Computed values

We ran r²SCAN on La$_{2}$RhCu$_{3}$Sb$_{4}$ in P$\bar{4}$m2 and found that its partial DOS of La 5d states at E$_{F}$ per eV and La atom is 0.59, its partial DOS of La 4f states at E$_{F}$ per eV and La atom is 0.15, its partial DOS of Rh 4d states at E$_{F}$ per eV and Rh atom is 0.84, its partial DOS of Cu 3d states at E$_{F}$ per eV and Cu atom is 0.12, its partial DOS of Sb 5s states at E$_{F}$ per eV and Sb atom is 0.039 and its partial DOS of Sb 5p states at E$_{F}$ per eV and Sb atom is 0.41.

We ran r²SCAN on In$_{3}$(PO$_{4}$)$_{2}$ in I$\bar{4}$3d and found that its electron effective mass m$_{n}$* (density of states) is 3.5 mₑ, its effective density of states at the conduction band edge at 300 K is 1.6e+20 cm^-3, its energy distance from the lowest conduction band to the next is 0.00 eV, its m$_{h}$ is 3.9 mₑ, its density of states effective mass of holes is 4.7 mₑ and its VB effective density of states at 300 K is 2.6e+20 cm^-3.

When WCr$_{2}$Si$_{6}$ in C222 is calculated with r²SCAN, the stiffness matrix element C$_{44}$ is 157 GPa, the stiffness matrix element C$_{55}$ is 166 GPa and the stiffness matrix element C$_{66}$ is 183 GPa.

When La$_{3}$NiN in Pnma is calculated with r²SCAN, the width of the energy range where the principal components of Re ε differ in sign is 0.00 eV and the mean interband ε″ (800–2500 nm) is 35.

When Tl$_{3}$CoBr$_{6}$ in Cmc2$_{1}$ is calculated with r2SCAN+U+rVV10, the intraband plasma frequency is 0.83 eV, the root mean square (RMS) electron velocity on the Fermi surface is 1.18 ×10⁵ m/s, the ρ$_{0}$ × λ is 94.4 ×10⁻¹⁶ Ω m², the smallest principal plasma frequency is 0.70 eV, the max. plasma freq. is 0.89 eV and the resistivity × MFP along the best axis is 81.7 ×10⁻¹⁶ Ω m².

When YAu$_{4}$Al$_{3}$ in P4/mmm is calculated with r²SCAN, the absorption cross section per unit volume of a small sphere in water from 400 to 700 nm is 19 μm²/μm³ and the absorption cross section per unit volume of a small sphere in water from 700 to 1350 nm is 3.2 μm²/μm³.

When Sc$_{2}$Te$_{3}$ (scandium sesquitelluride) in P2$_{1}$/m is calculated with r2SCAN+rVV10, the G-modulus is 23.2 GPa, the elastic modulus is 57.9 GPa, the transverse contraction ratio is 0.25, the D$_{calc}$ is 5.24 g/cm3, the inverse volume compressibility is 38.1 GPa and the universal anisotropy index (5G_V/G$_{R}$ + K$_{V}$/K$_{R}$ − 6) is 0.35. As measured, Sc2Te3 (hexagonal) has a density of 5.29 g/cm³ (298 K).

When Pb$_{3}$(PO$_{4}$)$_{2}$ (trilead bis(orthophosphate)) in C2/c is calculated with r²SCAN, the Pugh's ductility index (B/G) is 1.89, the longitudinal sound velocity is 3.26 km/s, the shear wave velocity is 1.82 km/s, the Debye-averaged speed of sound is 2.03 km/s, the Debye temperature is 243 K and the κ$_{ph}$,min is 0.62 W/(m·K).

We ran r²SCAN on PdRhTe in Pnma and found that its resistivity–mean free path product along the worst axis is 19.9 ×10⁻¹⁶ Ω m².

When BiCuNpO$_{6}$ in Cc is calculated with r2SCAN+U, the magnitude of the Cu quadrupole coupling constant is 93.4 MHz and the highest NQR transition frequency for Cu is 46.7 MHz.

When ScGe2 in Cmcm is calculated with r²SCAN, the resistivity–mean free path product along the worst axis is 20.0 ×10⁻¹⁶ Ω m².

When CeCuOSe in P4/nmm is calculated with r²SCAN, the volume per atom is 18 Å³/atom.

When CaAu$_{9}$Al$_{2}$ in I4$_{1}$/amd is calculated with r²SCAN, the theoretical E$_{g}$^SOC is 0.00 eV.

We ran r²SCAN on LaNi$_{2}$Si$_{2}$ in P4/nmm and found that its intraband plasma frequency is 4.33 eV, its root mean square (RMS) electron velocity on the Fermi surface is 4.24 ×10⁵ m/s, its ρ$_{0}$ × λ is 11.7 ×10⁻¹⁶ Ω m², its smallest principal plasma frequency is 2.81 eV, its max. plasma freq. is 4.92 eV and its resistivity × MFP along the best axis is 9.20 ×10⁻¹⁶ Ω m².

When NbTe$_{2}$ (niobium(IV) telluride) in R$\bar{3}$m is calculated with r2SCAN+rVV10, the Nb 4d orbital occupancy per atom is 4.3, the mean energy of the filled niobium 4d states measured from the Fermi level is -2.37 eV, the Te 5s orbital occupancy per atom is 1.8, the mean energy of the filled tellurium 5s states measured from the Fermi level is -11.17 eV, the Te 5p orbital occupancy per atom is 4.2 and the mean energy of the filled tellurium 5p states measured from the Fermi level is -2.81 eV.

We ran HSE on body-centered orthorhombic beryllium dihydride and found that its theoretical energy band gap is 6.7 eV.

When Y8As3PSe4 in R-3m is calculated with r²SCAN, the partial DOS of Y 4d states at E$_{F}$ per eV and Y atom is 0.60, the partial DOS of As 4s states at E$_{F}$ per eV and As atom is 0.003, the partial DOS of As 4p states at E$_{F}$ per eV and As atom is 0.078, the partial DOS of P 3p states at E$_{F}$ per eV and P atom is 0.061 and the partial DOS of Se 4p states at E$_{F}$ per eV and Se atom is 0.081.

When KVCl$_{4}$ in I$\bar{4}$ is calculated with r2SCAN+U+rVV10, the electron effective mass m* is 8.40 mₑ.

When La$_{9}$Co$_{2}$Sn$_{3}$ in P$\bar{3}$m1 is calculated with r²SCAN, the G-modulus is 23.3 GPa, the elastic modulus is 59.1 GPa, the transverse contraction ratio is 0.27, the D$_{calc}$ is 6.70 g/cm3, the inverse volume compressibility is 42.0 GPa and the universal anisotropy index (5G_V/G$_{R}$ + K$_{V}$/K$_{R}$ − 6) is 0.72.

We ran r²SCAN on YMg$_{2}$Rh$_{2}$ in P4/mbm and found that its resistivity–mean free path product along the worst axis is 28.5 ×10⁻¹⁶ Ω m².

When Sc$_{12}$Ni$_{6}$P in Im$\bar{3}$ is calculated with r²SCAN, the intraband plasma frequency is 1.68 eV, the root mean square (RMS) electron velocity on the Fermi surface is 1.55 ×10⁵ m/s and the ρ$_{0}$ × λ is 32.2 ×10⁻¹⁶ Ω m².

When Ca$_{5}$GaAl$_{4}$Si$_{5}$ in P$\bar{6}$m2 is calculated with r²SCAN (remark: metallic, and in good metals electrons carry most of the heat), the Pugh's ductility index (B/G) is 1.42, the longitudinal sound velocity is 6.62 km/s, the shear wave velocity is 3.99 km/s, the Debye-averaged speed of sound is 4.42 km/s, the Debye temperature is 469 K and the κ$_{ph}$,min is 1.0 W/(m·K).

When FrAlPo2 in C2/c is calculated with r2SCAN+rVV10, the average Bader volume of Fr is 46.6 Å3, the average Bader volume of Al is 10.1 Å3 and the average Bader volume of Po is 58.0 Å3.

When AgW$_{6}$Te$_{6}$ in C2/m is calculated with r2SCAN+rVV10, the resistivity–mean free path product along the worst axis is 222 ×10⁻¹⁶ Ω m².